| Compound | Case | Method | Remark | lg(D0 / cm² s⁻¹), charge state +1, Arrhenius fit over 100–400 °C |
|---|---|---|---|---|
| interstitial H in amorphous In-Ga oxide (In:Ga = 1:1) | 180-atom sample no. 5 | DD-PBE0 + transition-state theory with r2SCAN prefactors | a learned potential made the glass; the activation energy is too high, to judge by measurements | -0.5 |
| interstitial H in amorphous InGaZnO4 (cooled at 270 K/ps) | 168-atom sample no. 4 | HSE06 (relaxed in HSE06) + transition-state theory with r2SCAN prefactors | a learned potential made the glass; the activation energy is too high, to judge by measurements | -1.7 |